Calculated properties

neutral Br atom interacting with a neutral Pb atom in vacuum, lowest electronic state found, the interaction energy over the bare nuclei's repulsion by scalar-relativistic r2SCAN (remark: not checked against measurements) → screening function (0.8 Å apart) 0.0127, screening function (0.9 Å apart) 0.00882, screening function (1 Å apart) 0.00615
neutral K atom interacting with a neutral In atom in vacuum, lowest electronic state found, the interaction energy over the bare nuclei's repulsion by scalar-relativistic r2SCAN (remark: not checked against measurements) → screening function (2 Å apart) 0.000617, screening function (2.2 Å apart) 0.000324, screening function (2.4 Å apart) 0.000145, screening function (2.6 Å apart) 3.84e-05, screening function (2.8 Å apart) -3.84e-05, screening function (3 Å apart) -0.000108